Simulation summary

- FeAlTiO5 (Cmc21): r2SCAN+U volume 11 Å^3/atom
- Sc2Zr3C4 (C2/m): r2SCAN density ρ 5.21 g/cm³, formation energy with respect to competing phases 16 meV/atom, E_coh per atom 7.02 eV per atom, N(E_F) 0.27 per eV per atom